Simulation summary

V4Al5 (space group I4/mmm), (001) surface, 3.5 Å film by DFT (PBEsol) => work function 4.30 eV
Co₂PtSi₂, (100)-oriented slab, about 13 Å thick (on the ordered crystal's own axes), with Ni for the outermost Co by hybrid DFT (HSE06) => work function 5.16 eV
MgScAu₂ (space group Fm3̄m, No. 225), (110) slab, 14.0 Å film by hybrid DFT (HSE06) => work function 3.79 eV
YSc2ZrSb2 (space group I4mm), (100) surface, 4.2 Å film by DFT-LDA => work function 3.60 eV
Fe5Ir4 (space group I4/mmm), (110) surface, 11.0 Å film by optPBE-vdW => work function 5.06 eV
Be2Re, (10-10) film, about 11 Å thick by MS-PBEl => work function 4.49 eV
Au₃In₂Sb (space group Cmcm, No. 63), (010) slab, 3.7 Å film by HSEsol (remark: doubtful) => work function 4.19 eV
Co2PtNiAl2 (space group P4mm), (110) surface, 7.9 Å film by DFT (r2SCAN) => work function 4.96 eV
VRu₃ (space group P6₃/mmc, No. 194), (101̄0) slab, 9.3 Å film by hybrid DFT (HSE06) => work function 4.53 eV
ZrInSn (space group Cmcm, No. 63), (001) slab, 8.3 Å film by hybrid DFT (HSE06) => work function 4.03 eV
Ti₅Ru₆As (space group Immm, No. 71), (001) slab, 12.9 Å film by BEEF-vdW => work function 4.71 eV
LaHfGe₃ (space group P6₃/mmc, No. 194), (112̄0) slab, 12.8 Å film by SOGGA => work function 4.13 eV
RuPtNi2Al4 (space group P4mm), (110) surface, 6.4 Å film by hybrid DFT (HSE06) => work function 4.82 eV
NbRu₂NiAl₂ (space group Amm2, No. 38), (010) slab, 4.2 Å film by DFT (r2SCAN) => work function 4.62 eV
Zr2TaMoC4 (space group R3m), (11-20) surface, 4.8 Å film by DFT (r2SCAN) => work function 3.60 eV
Rh4Co5 (space group I4/mmm), (110) surface, 10.8 Å film by rev-vdW-DF2 => work function 5.17 eV